Calculated properties

compound	space group	case	method	remark	E_form [eV atom⁻¹]	measured
SrBa2O3	Immm	-	DFT (PBEsol)	-	-2.65	-
Cr2MnO8	P-3	2D slab, layer number N = 1	DFT (r2SCAN)	doubtful: it includes the strain energy of another functional's geometry	-1.72	-
FeSi-type OsSi	P213	-	DFT (PBEsol)	-	-0.41	formation enthalpy = -65.2 kJ/mol (298 K)
Ga5In2P3Sb4	R3m	-	hybrid DFT (HSE06)	-	-0.28	-
RbBrF6	R-3m	-	SevenNet-l3i5 (machine-learned potential)	-	-1.60	-
Al2In2PAs3	P3m1	-	hybrid DFT (HSE06)	-	-0.47	-
SnMgCs2	Cmcm	-	PET-OMat-S (machine-learned potential)	-	-0.17	-
Al2Pd6Pt3Ni5	C2	-	SevenNet-l3i5 (machine-learned potential)	-	-0.29	-
Ni8Pt2FeMn	C2/m	-	r²SCAN+rVV10	-	-0.18	-
monoclinic VTe2	C2/m	-	rMS-RPBEl	doubtful: it includes the strain energy of another functional's geometry	-0.36	-
VWFe2	P4/mmm	-	DFT (PBEsol)	-	-0.09	-
IrN2	P21/c	-	TPSS	doubtful: it includes the strain energy of another functional's geometry	0.50	-